Calculated properties

| crystal | system | theory | remark | result |
|---|---|---|---|---|
| amorphous In-Zn mixed oxide with a molar In-to-Zn ratio of 2:1 | O atom (neighbours Zn at 2.04 Å (which has 4 O), In at 2.11 Å (5 O), In at 2.20 Å (6 O), In at 2.57 Å (6 O)), defect-free, melt-quenched sample 2, broadened by 1 eV, energy scale aligned to the experimental peak of ZnO | LAK with a full core hole on r2SCAN geometries | not checked against measurements; a learned potential made the glass | σ_peak (O K-edge absorption, 1st of 2 peaks) 0.98 Mb; O K-edge XAS peak cross-section (peak 2 of 2) 0.88 Mb |
| amorphous Ga-Zn oxide (Ga:Zn = 1:2) | O atom (neighbours Ga at 1.79 Å (which has 4 O), Zn at 1.93 Å (4 O), Zn at 1.97 Å (4 O)), defect-free, quenched sample 3, 1 eV broadening, energy scale calibrated to ZnO's measured peak | LAK with a full core hole on r2SCAN geometries | not checked against measurements; a learned potential made the glass | O K-edge peak absorption cross section (single peak) 1.06 Mb |
| amorphous In-Zn mixed oxide with a molar In-to-Zn ratio of 1:5 | O atom (neighbours Zn at 2.00 Å (which has 5 O), Zn at 2.01 Å (4 O), In at 2.03 Å (4 O), Zn at 2.08 Å (4 O)), defect-free, melt-quenched sample 6, broadened by 1 eV, energy scale aligned to the experimental peak of ZnO | r2SCAN with a full core hole | not checked against measurements; a learned potential made the glass | σ_peak (O K-edge absorption, 1st of 4 peaks) 0.88 Mb; O K-edge XAS peak cross-section (peak 2 of 4) 0.78 Mb; O K-edge XANES peak cross-section (peak 3 of 4) 0.49 Mb; σ_peak (O K-edge, peak 4 of 4) 0.49 Mb |
| amorphous In-Ga-Zn oxide (In:Ga:Zn = 2:1:3) | O atom (neighbours Zn at 1.94 Å (which has 5 O), Zn at 1.94 Å (4 O), In at 2.15 Å (6 O), In at 2.28 Å (5 O)), defect-free, quenched sample 4, 1 eV broadening, energy scale calibrated to ZnO's measured peak | LAK with a full core hole on r2SCAN geometries | not checked against measurements; a learned potential made the glass | σ_peak (O K-edge absorption, 1st of 2 peaks) 0.76 Mb; O K-edge XAS peak cross-section (peak 2 of 2) 0.87 Mb |